{"formula": "Rb2Bi2(SeO3)3F2", "sg": "Cm", "xc": "r²SCAN+rVV10", "formation enthalpy [eV atom⁻¹]": -1.56}
{"formula": "NaMgI₃", "sg": "C2/c", "xc": "diffusion Monte Carlo on cohesion (with LDA's fixed nodes)", "cohesive energy E_coh from diffusion quantum Monte Carlo [eV atom⁻¹]": 2.69}
{"formula": "ScZrNiC₃", "sg": "P4/nmm", "xc": "r2SCAN meta-GGA", "mean atomic volume [Å³ per atom]": 11.2}
{"formula": "filled beta-cristobalite-type CsTaN2", "sg": "Fd-3m", "xc": "DFT (PBE)", "mean atomic volume [Å³ per atom]": 22.4}